Computed values

r2SCAN+rVV10//rev-vdW-DF2 run on bond cleavage in NH3* to yield NH2* and H* on Rh(211) with an acetylacetonate adlayer of 1.7 ligands nm⁻², 1.78 nm² cell, acac: acetylacetonate (remark: the same calculation in rev-vdW-DF2 missed its lab check on clean surfaces' barriers; any barrier to entering the layer is left out; the slab's lower magnetic state isn't used) finished: TS energy vs. gas-phase reactant = -0.38 eV
r2SCAN+rVV10 run on single zinc adatom at a close-packed step of Au(100) (remark: this method missed its lab check on barriers; a lower route may have been missed) finished: E_hop for descent over the step (from the upper edge) = 0.810 eV
optB88-vdW//rev-vdW-DF2 run on reaction NiCp(NO)* → Ni(Cp)* + NO* on Si-terminated NiSi2(111) precovered with 15.6 Ni per nm², slab area 1.15 × 10⁻¹⁴ cm² per cell (remark: the same calculation in rev-vdW-DF2 missed its lab check on clean surfaces' barriers; it binds differently on the clean surface) finished: change in transition-state energy from the clean surface, with both energies relative to the gas = -0.41 eV
r2SCAN on r2SCAN+rVV10 geometries run on NH2-terminated α-cristobalite SiO2(101) (4.9 NH2/nm²), Si atom (in Cl5Si2; bonded to 3 Cl and Si) of the adsorbed product of the step N-H* + Si2Cl6 → N-Si(SiCl3)Cl2* + HCl (SiCl3 = trichlorosilyl), surface concentration Γ = 0.61 nm⁻² (remark: one of several forms of this termination; the surface is metastable, as it has a lower form; the product may have lower forms) finished: ground-state QTAIM charge of Si = 2.01 e, QTAIM charge of Si in the presence of the core hole, including the hole's charge = 1.36 e, increase in the adsorbate's Bader electron population with the core hole (an overestimate of the charge transfer) = 0.13
B2GP-PLYP-D3(BJ)//ωB97X-D3(BJ) run on gas-phase dissociative ionization e⁻ + Te(OH)(OtBu) → Te(OH)⁺ + OtBu + 2 e⁻ (remark: not checked against measurements) finished: 0 K thermochemical threshold energy = 11.05 eV
LDA run on anatase cell of 16 TiO2 units with 1 Er and 1 Ta occupying Ti positions, minimum-energy configuration among those examined, symmetry P1, at zero applied stress, ideal anatase axes ordered a ≤ b (remark: the same calculation in PBEsol on the r2SCAN+rVV10 structure missed its lab check) finished: high-frequency dielectric constant along a = 6.54, clamped-ion permittivity along the b axis = 6.50, optical permittivity ε∞ along c = 5.94
HSE06 run on 2H-WS2 (P63/mmc, No. 194), Cr interstitial defect (remark: a lower state may be missing; less sure for a partly filled d or f shell; a charge may not be stable; this method missed its lab check) finished: (+/2+) level relative to the valence band maximum = 0.10 eV
r2SCAN on HSE06 geometries run on InGaZnO4 (P2/m, No. 10), W on the In site next to a F interstitial defect, Ga and Zn in ordered rows, defect charge +1, total spin 1/2, In site: mean In–O 2.19 Å (×6), approximate point group Cs (remark: sensitive to the k-mesh) finished: total fluorine spin population = 0.00 electrons, total gallium spin population = 0.00 electrons, total indium spin population = 0.05 electrons, total oxygen spin population = 0.20 electrons, total tungsten spin population = 0.74 electrons, total zinc spin population = 0.00 electrons
harmonic transition-state theory on optB88-vdW//rev-vdW-DF2 run on Zn(C2H5)2* dissociation into Zn(C2H5)* and C2H5* on Pt(111) (remark: the same calculation in rev-vdW-DF2 missed its lab check on barriers; it probably has a faster way to split; the saddle is mainly another motion than the bond's breaking) finished: decadic logarithm of the forward rate coefficient in s⁻¹ at 200 °C = 12.2, decadic logarithm of the forward rate coefficient in s⁻¹ at 300 °C = 12.2, decadic logarithm of the forward rate coefficient in s⁻¹ at 400 °C = 12.3, log10 kb (s⁻¹ per site, unit coverages) at 300 °C = 1.0, log10 of the fraction of gas-phase collisions with the surface that lead to reaction at 300 °C = 0.0
transition-state theory with Eckart tunneling on r2SCAN-D4//ωB97X-D3(BJ) run on the gas-phase protolysis Ta(CH3)3ClI + HI → Ta(CH3)3I2 + HCl (remark: the same calculation in ωB97M-V missed its lab check on rates) finished: log10 k_HPL at 100 °C (k in cm³/molecule/s) = -21.9, log10 k_HPL at 200 °C (k in cm³/molecule/s) = -20.2, log10 k_HPL at 300 °C (k in cm³/molecule/s) = -19.1, log10 k_HPL at 400 °C (k in cm³/molecule/s) = -18.2
r2SCAN ΔSCF on r2SCAN+rVV10 geometries run on AlN(10-10), with one OH on each top Al and one H on each top N, Cl atom (bonded to Ti; one of 4 alike) of intact adsorbed TiCl4, coverage 1.08 per nm² (remark: its lab check passed, but had no case like this; the surface is metastable, as it has a lower form) finished: Cl 2p3/2 binding energy (referenced to the vacuum level of the adsorbate-free surface, calibrated to one measured line) = 203.01 eV
HSE06 on r2SCAN geometries run on amorphous In-Ga oxide (In:Ga = 1:1), O atom (bonded to 2 In and 1 Ga; 3.59 Å from the defect) at an O vacancy (charge +2; the missing O was bonded to 1 In and 2 Ga; nearest metals Ga at 1.9 Å, Ga at 2.1 Å, In at 2.4 Å, In at 3.4 Å and In at 3.6 Å) (remark: such values missed their lab check; a learned potential made the glass) finished: electric quadrupole coupling constant C_Q of the O-17 nucleus = 5.38 MHz
rev-vdW-DF2 run on cyclo[CCHCHCHCH] adsorbed on Si-terminated PtSi(011) (axes b < a < c) precovered with 15.8 Si per nm², slab area 1.58 × 10⁻¹⁴ cm² per cell (remark: this method missed its lab check on clean surfaces; the surface itself rearranges; the search may have missed a lower arrangement of the layer) finished: formation energy relative to CH4(g) and H2(g) = 5.21 eV, change in adsorption energy relative to the clean surface (positive = weaker binding) = -0.13 eV
RPBE//rev-vdW-DF2 run on reaction MoO2(acac)2* + O* → MoO2(CH3C(O)CC(CH3)O)(acac)* + OH* on Mo(110) precovered with 4.6 O per nm², 1.75 nm² cell, acac: acetylacetonate (remark: the clean surface's cell may differ in width) finished: change in transition-state energy from the clean surface, with both energies relative to the gas = 1.05 eV
HSE06 run on GaAs, Ga antisite on the As site next to Si on the As site, ground-state configuration in each charge state (remark: it may have changed its form) finished: change in defect formation energy at -2% biaxial strain in the (001) plane, most favorable orientation, charge state -1, Fermi level at the VBM = -192 meV
rev-vdW-DF2 run on bare Ta(110), ordered monolayer of the amine C8H19N (R-NH2 → RNH2*, R = octyl), 5.21 molecules per nm², 2 per cell (remark: this kind of calculation missed its lab check; such changes were mostly too negative) finished: overlayer-induced change in work function ΔW = -3.05 eV
HSE06 on r2SCAN geometries run on gallium zinc oxide (amorphous, 5 Ga per 1 Zn), Ga atom (bonded to 4 O; 2.52 Å from the defect) at interstitial H (charge -1; as a hydroxyl; nearest metals Ga at 2.4 Å, Ga at 2.5 Å, Ga at 2.5 Å, Ga at 2.7 Å and Ga at 2.9 Å) (remark: such values missed their lab check; a learned potential made the glass; metals trap two of the electrons; includes a lasting rearrangement of the glass) finished: ⁷¹Ga C_Q = 22.9 MHz
r2SCAN+rVV10 with HSE06 band edges run on MgZnSe2 (P-4m2), P on Mg's site, an ordered alloy finished: max. stable charge state q = 3 e, lowest stable defect charge state = -1 e
r2SCAN on HSE06 geometries run on monoclinic HfO2 (P21/c), Lu on Hf's site next to Sn on Hf's site, charge +1, spin 1, about C1 symmetry, nucleus: O with 3 Hf at 2.14 to 2.21 Å and 1 O at 2.26 Å, 4.52 Å from the atom with the most spin (remark: in a test radical the isotropic part was over 25% off the all-electron value) finished: isotropic hyperfine interaction with the oxygen-17 nucleus = -40.7 MHz, electron–nuclear dipolar coupling constant T for ¹⁷O (A∥ = A_iso + 2T) = -42.9 MHz
r2SCAN run on amorphous InGaZnO_x (In/Ga/Zn molar ratio 2/3/1), In atom (neighbours O at 2.11, 2.16, 2.17, 2.17, 2.27 and 2.36 Å; nearest metal In at 3.02 Å; 4.2 Å from the defect) at an O vacancy holding one H (charge 0; as H on metal; the missing O was bonded to 1 In and 2 Ga; nearest metals Ga at 1.7 Å, In at 2.2 Å, Ga at 2.4 Å, Ga at 3.4 Å and Ga at 3.8 Å) (remark: a learned potential made the glass; this form is never the stable one in HSE06) finished: s-orbital spin population in the atom's PAW sphere = 0.003 electrons, spin-up minus spin-down p occupancy of the atom's PAW sphere = 0.002 electrons, d-orbital spin population in the atom's PAW sphere = 0.001 electrons
HSE06 on r2SCAN geometries run on gallium zinc oxide (amorphous, 1 Ga per 1 Zn), H atom (neighbours Zn at 1.69 Å (which has 4 O), Zn at 1.71 Å (3 O); nearest O at 2.50 and 2.57 Å) at interstitial H (charge -1; as H on metal; nearest metals Zn at 1.7 Å, Zn at 1.7 Å, Zn at 2.8 Å, Zn at 3.1 Å and Ga at 3.2 Å) (remark: such values missed their lab check, which had only other elements; a learned potential made the glass; usually not the lowest form at this charge) finished: ²H quadrupole coupling constant C_Q = 0.044 MHz, EFG tensor asymmetry = 0.83
HISS run on interstitial O in amorphous Ga-Zn oxide (Ga:Zn = 1:5) (remark: a learned potential made the glass; not checked against measurements; it may sooner change its charge at some sites; a lower hop is often missed) finished: standard deviation over sites of the lowest single-hop barrier (charge -2, the spare oxide ion moves on) = 0.33 eV
PBEsol run on Cu (Fm-3m, No. 225), Mg solute atom at the (111) surface, unreconstructed vicinal (557), A-type steps, 12.4 Å terraces, Mg substituting for a mid-terrace surface Cu atom, one per 7.6 Å of step length (remark: converged only to about 0.04 eV) finished: work-function shift Δφ with respect to the clean surface = -0.17 eV
r2SCAN-D4//rev-vdW-DF2 run on the sublimation Ti2(dmae)4(C2H4O2)2(s) → Ti2(dmae)4(C2H4O2)2(g) (C2H4O2 has SMILES [O-]CC[O-]), molecular crystal, space group P-1, 1 formula unit per primitive cell (remark: the same calculation in rev-vdW-DF2 missed its lab check on differences between like compounds) finished: sublimation energy excluding zero-point and thermal contributions = 159.5 kJ/mol, sublimation enthalpy ΔH_sub at 298 K = 154.9 kJ/mol, D4 dispersion correction to the static sublimation energy = 102.1 kJ/mol